formula  theory  highest principal lattice thermal conductivity (LTC) at 300 K from an r2SCAN phonon BTE calculation [W/(m·K)]
spinel MgRh$_2$O$_4$  r²SCAN  55.91